La₂YAs₃ (lanthanum yttrium arsenide) (I4/mmm)
functional: r2SCAN+rVV10
absorption of a small sphere in water (400 to 700 nm): 10 μm²/μm³
absorption of a small sphere in water (700 to 1350 nm): 4.3 μm²/μm³

LaMgAg2 (R-3m)
functional: r2SCAN meta-GGA
absorption of a small sphere in water (400 to 700 nm): 29 μm²/μm³
absorption of a small sphere in water (700 to 1350 nm): 6.4 μm²/μm³

BaCuAuSn2 (I-4m2)
functional: r2SCAN meta-GGA
absorption of a small sphere in water (400 to 700 nm): 17 μm²/μm³
absorption of a small sphere in water (700 to 1350 nm): 9.3 μm²/μm³

intermetallic TiCu₅Sn₂ (P4/mmm)
functional: r2SCAN meta-GGA
absorption of a small sphere in water (400 to 700 nm): 13 μm²/μm³
absorption of a small sphere in water (700 to 1350 nm): 4.5 μm²/μm³

ordered Hg₀.₅Zn₀.₅F₃ (P1̄)
functional: r2SCAN meta-GGA
absorption of a small sphere in water (400 to 700 nm): 22 μm²/μm³
absorption of a small sphere in water (700 to 1350 nm): 16 μm²/μm³

TaRuAs (Pnma)
functional: r2SCAN meta-GGA
absorption of a small sphere in water (400 to 700 nm): 9.9 μm²/μm³
absorption of a small sphere in water (700 to 1350 nm): 3.0 μm²/μm³

La₆AsS₅ (C2/m)
functional: r2SCAN+rVV10
absorption of a small sphere in water (400 to 700 nm): 25 μm²/μm³
absorption of a small sphere in water (700 to 1350 nm): 26 μm²/μm³

CoPd₂Se₆ (cobalt palladium selenide) (C2/m)
functional: r2SCAN+rVV10
absorption of a small sphere in water (400 to 700 nm): 14 μm²/μm³
absorption of a small sphere in water (700 to 1350 nm): 4.5 μm²/μm³